Simulation summary

| Crystal | Case | Method | Remark | Result |
|---|---|---|---|---|
| atomic P adsorbed on Rh(100) | - | r²SCAN+rVV10//rev-vdW-DF2 | the same calculation in rev-vdW-DF2 missed its lab check | formation energy with PH3(g) and H2(g) as reference states -3.22 eV |
| adsorbate cyclo[C(CC)CCCHCH] on a RuAl(110) slab with Al and Ru both in the terminating layer | - | rev-vdW-DF2 | this method missed its lab check | formation energy with CH4(g) and H2(g) as reference states 8.71 eV |
| O_i near the a-HfO2/a-InGaZnO4 interface | 3.2 Å into the amorphous HfO2 from interface 2, bonded to 1 Hf + 1 O at charge +2, bonded to 1 Ga + 2 In + 1 Zn at charge -2, Fermi level at the VBM of amorphous InGaZnO4, against O2 molecules | HSE | one site in one model; the defect moves or rebonds away from this site; not converged with the cell's size; its depth differs with its charge; not checked against measurements | E_form(q = -2) 4.37 eV |
| interstitial O near the interface of Al2O3 on cation-terminated In0.5Ga0.5As(001) | 6.0 Å into the In0.5Ga0.5As from interface 2, the lower cation-terminated (001) face of In0.5Ga0.5As against Al2O3, bonded to 1 As + 1 Ga + 1 In at charge +2, bonded to 2 Ga + 2 In at charge -2, Fermi level at the VBM of In0.5Ga0.5As, against O2 molecules | r²SCAN | one site in one model; its depth differs with its charge; not checked against measurements | E_form(q = +2) -0.88 eV; E_form(q = +1) -0.97 eV; E_form(q = -2) 0.25 eV |
| SiHCl2 adsorbed on Si-terminated C54-TiSi2(111) precovered with 10.3 CH3 per nm² | 1.36 nm² cell | optB88-vdW//rev-vdW-DF2 | the same calculation in rev-vdW-DF2 missed its lab check on clean surfaces; the surface itself rearranges; includes a transfer of charge that depends on the cell, and is probably overstated; the layer has a lower arrangement that the search missed; may include a further rebuilding of the surface | formation energy w.r.t. HCl(g) + SiH4(g) + H2(g) -0.78 eV |
| HCOO adsorbed on Ru(10-15) precovered with 2.4 Me-amd per nm² | 1.69 nm² cell, Me-amd: N,N'-dimethylacetamidinate | optB88-vdW//rev-vdW-DF2 | the same calculation in rev-vdW-DF2 missed its lab check on clean surfaces | formation energy w.r.t. H2O(g) + CH4(g) + H2(g) 0.37 eV |
| NH2* on O-precovered Ir(111), 9.7 O nm⁻² | cell cross-section 1.03 nm^2 | r²SCAN+rVV10//rev-vdW-DF2 | the same calculation in rev-vdW-DF2 missed its lab check on clean surfaces; the layer rearranges into a higher form than its reference, and a lower one may exist; the search may have missed a lower arrangement of the layer | formation energy with NH3(g) and H2(g) as reference states 0.21 eV; change in E_ads with respect to the pristine surface (positive = less strongly bound) 0.82 eV |
| OH adsorbed on Mo(110) with a precoverage of 12.5 CO nm⁻² | cell cross-section 1.12 nm^2 | rev-vdW-DF2 | this method missed its lab check on clean surfaces | formation energy with H2O(g) and H2(g) as reference states -0.99 eV; change in E_ads with respect to the pristine surface (positive = less strongly bound) 0.43 eV |
| CHC adsorbed on Al/Cu-terminated η2-CuAl(001) (axes b < c < a) | - | rev-vdW-DF2 | this method missed its lab check | formation energy with CH4(g) and H2(g) as reference states 3.58 eV |
| C on Si's site near the interface of SiO2 on 4H-SiC(11-20) | 2.1 Å into the amorphous SiO2 from interface 2, at a site bonded to 4 O, Fermi level at the VBM of 4H-SiC, against graphite and Si | r²SCAN | one site in one model; includes a wider rearrangement of the stack; involves a charge that breaks a bond of the interface's own; not checked against measurements | E_form(q = -1) 8.46 eV |
| SiH3SiH2 on Si-terminated NbSi2(10-12) with a preadsorbed CH3O density of 7.8 × 10¹⁴ cm⁻² | cell cross-section 1.53 nm^2 | optB88-vdW//rev-vdW-DF2 | the same calculation in rev-vdW-DF2 missed its lab check on clean surfaces; the surface itself rearranges; an adsorbed state may be short-lived | formation energy with SiH4(g) and H2(g) as reference states 0.61 eV |
| O vacancy with one H inside, in amorphous InSnO (cation ratio In:Sn = 1:1) | averaged across sites, E_F at the CBM, relative to half the O2 and half the H2 energies | HSE | a learned potential made the glass; not checked against measurements | E_form, charge state +1 2.65 eV |
| substitutional chlorine impurity (Cl_O) in an amorphous oxide of Ga and Zn in the atomic ratio 1:5 | O site, d(O–Ga) = 1.80, 1.82 Å and d(O–Zn) = 1.96 Å in the pristine structure, E_F = E_CBM, chemical potentials from ½Cl2 and ½O2 | HISS | a learned potential made the glass; not checked against measurements; one site in one model; includes a lasting rearrangement of the glass | E_form, charge state +1 2.44 eV |
| interstitial O near the interface of amorphous Al2O3 on amorphous InGaZnO4 | 0.9 Å into the amorphous Al2O3 from interface 2, bonded to 2 O at charge +2, bonded to 3 Al at charge -2, Fermi level at the VBM of amorphous InGaZnO4, against O2 molecules | r²SCAN | one site in one model; its depth differs with its charge; not checked against measurements | E_form(q = +1) 0.49 eV |
| interstitial H atom near the interface of SiO2 with GaN(1-100) | 2.9 Å into the amorphous SiO2 from interface 2, bonded to 1 O at charge +1, bonded to 2 Ga at charge -1, Fermi level at the VBM of GaN, against H2 molecules | HISS | one site in one model; its depth differs with its charge; not checked against measurements | E_form(q = +1) -3.05 eV; E_form(q = -1) 5.20 eV |
| surface-bound CH3N(CH3)CH2CH2NCH on aluminum-terminated Ni2Al3(10-11) | - | optB88-vdW//rev-vdW-DF2 | the same calculation in rev-vdW-DF2 missed its lab check | formation energy w.r.t. CH4(g) + NH3(g) + H2(g) 3.06 eV |
| CoH adsorbed on the Co/Si termination of CoSi2(110) | - | rev-vdW-DF2 | this method missed its lab check | E_form (ref. Co(s), H2(g)) -1.31 eV |
| SiBr2Cl on Si-terminated Mo3Si(110) with 11.8 O atoms per nm² preadsorbed | cell cross-section 1.35 nm^2 | rev-vdW-DF2 | this method missed its lab check on clean surfaces; the surface itself rearranges; the layer rearranges into a higher form than its reference, and a lower one may exist; the layer has a lower arrangement that the search missed | formation energy w.r.t. HCl(g) + SiH4(g) + HBr(g) + H2(g) -3.24 eV; change in E_ads with respect to the pristine surface (positive = less strongly bound) 0.74 eV |
| vacant N site near the boundary between HfO2 and GaN(0001) | 1.5 Å into the GaN from interface 1, the Ga face, (0001), of GaN against HfO2, at a site bonded to 4 Ga, Fermi level at the VBM of GaN, against N2 molecules | HSE | one site in one model; the defect moves or rebonds away from this site; includes a wider rearrangement of the stack; not checked against measurements | E_form(q = +2) -2.28 eV; E_form(q = +1) -0.82 eV |
| interstitial H near the SiO2/Si(001) interface | depth 0.6 Å in amorphous SiO2 measured from interface 1, 2 Si bonds in the +1 charge state, 1 Si bonds in the -1 charge state, E_F at VBM(Si), chemical potential from isolated H2 | HSE | one site in one model; not checked against measurements | E_form(q = -1) 2.12 eV |
| Ni(tmeda)(CH3)Cl adsorbed on Al-terminated NiAl(100) | tmeda: tetramethylethylenediamine | optB88-vdW//rev-vdW-DF2 | the same calculation in rev-vdW-DF2 missed its lab check; a bond is so stretched that an adsorbate may be little more than its pieces | E_form (ref. Ni(s), CH4(g), NH3(g), HCl(g), H2(g)) 2.40 eV |
| interstitial Si near the interface of HfO2/SiO2 on Si(001) | 2.6 Å into the amorphous SiO2 from interface 1, the upper (001) face of Si against SiO2, bonded to 2 O at charge +2, bonded to 1 O + 2 Si at charge -2, Fermi level at the VBM of Si, against Si | HISS | one site in one model; includes a wider rearrangement of the stack; the defect moves or rebonds away from this site; not converged with the cell's size; not checked against measurements | E_form(q = -2) 5.27 eV |
| O_i near the a-HfO2/a-Al2O3 interface | 3.2 Å into the amorphous HfO2 from interface 2, bonded to 1 Al + 1 Hf + 1 O at charge +2, bonded to 1 Al + 2 Hf at charge -2, Fermi level at the VBM of amorphous HfO2, against O2 molecules | r²SCAN | one site in one model; not checked against measurements | E_form(q = +1) 0.20 eV; E_form(q = 0) 0.70 eV; E_form(q = -1) 2.05 eV |
| near-interface O vacancy in a-SiO2/β-Ga2O3(010) | 1.5 Å into the amorphous SiO2 from interface 1, at a site bonded to 2 Si, Fermi level at the VBM of β-Ga2O3, against O2 molecules | HSE | one site in one model; not checked against measurements | E_form(q = 0) 5.36 eV |
| cyclo[CH2CH2CH2CH2CH2CH] adsorbed on Si/Ti-terminated Ti5Si3(0001) | - | rev-vdW-DF2 | this method missed its lab check; the program warned about an electronic state | formation energy with CH4(g) and H2(g) as reference states 2.72 eV |
| Si-site Zn near the a-SiO2/a-InGaZnO4 interface | 2.3 Å into the amorphous SiO2 from interface 1, at a site bonded to 4 O, Fermi level at the VBM of amorphous InGaZnO4, against hcp Zn and Si | r²SCAN | one site in one model; not checked against measurements | E_form(q = -1) 9.30 eV; E_form(q = -2) 11.06 eV |
| atomic Si adsorbed on Si-terminated IrSi(011) (axes b < a < c) precovered with 12.7 Si per nm² | cell cross-section 1.57 nm^2 | RPBE//rev-vdW-DF2 | the same calculation in rev-vdW-DF2 missed its lab check on clean surfaces; the surface itself rearranges | formation energy with SiH4(g) and H2(g) as reference states -0.09 eV; change in E_ads with respect to the pristine surface (positive = less strongly bound) 0.43 eV |
| Ge interstitial near the interface between HfO2/SiO2 and Si0.75Ge0.25(001) strained to Si | 7.0 Å into the Si0.75Ge0.25 from interface 4, the lower (001) face of Si0.75Ge0.25 against SiO2, bonded to 2 Ge + 4 Si at charge +2, bonded to 3 Si at charge -2, Fermi level at the VBM of Si0.75Ge0.25, against Ge | HISS | one site in one model; not converged with the cell's size; not checked against measurements | E_form(q = -2) 6.90 eV |